Within r²SCAN+rVV10, GeBi₃SbTe₇ [P3m1] ((0001) in-plane biaxial strain of +2.4%) is found to have an average electron effective mass of 0.14 m_e.
TiTaCoAl₅ [P4/mmm] was studied in SevenNet-l3i5 (machine-learned potential), where its bulk modulus B_0 equals 125 GPa.
Within RPBE, SnAl₂SiO₆ [P6̄m2] (at 3 GPa) is found to have an electronic density of states near the Fermi level (within about 0.2 eV) of 0.224 states/eV per atom.
NiCoIn [P63/mmc] (at 16 GPa) was studied in DFT-PBE, where its computed band-gap energy equals 0.00 eV.
Within PET-MAD-S 1.6 (machine-learned potential), YSc₂In₂N₅ [R3m] ((0001) in-plane biaxial strain of +1.5%) is found to have an E_strained − E_unstrained of 7.074 meV/atom and a mean in-plane normal stress in the tension-positive convention of 5.900 GPa.
SiPb [F4̄3m] was studied in SevenNet-l3i5 (machine-learned potential), where its Debye temperature from elastic wave velocities equals 165.9 K.
Experimentally, TiO2 (phase not stated) has a band gap of 3.2 eV (pure). Within DFT (LDA), fluorite TiO₂ is found to have a computed band-gap energy of 1.03 eV.
Within GLLB-SC, t-Se (+1% axial strain in the [112̄0] direction) is found to have an average electron effective mass of 0.23 m_e.
In experiments on unstrained In2Ge2O7 (C2/m), the band gap is 4.43 eV. Within HSEsol, thortveitite-type In2Ge2O7 [C2/m] (+1.2% uniaxial strain along [001]) is found to have a computed minimum direct band gap of 3.681 eV.
BaLaFe2O6 [Fm-3m] (spins ferromagnetic) was studied in optB88-vdW (remark: doubtful: it includes the strain energy of another functional's geometry), where its enthalpy of formation equals -2.58 eV per atom.
Zr3Ti3In2C2 [P-4m2] (+2.25% biaxial strain in the (001) plane) was studied in DFT (r2SCAN), where its electronic density of states near the Fermi level (within about 0.2 eV) equals 0.682 states/eV per atom.
CsRb₂Co₂F₉ [P6₃/mmc] was studied in PBE+U, where its maximum spin magnetic moment on a single atom equals 3.230 μB.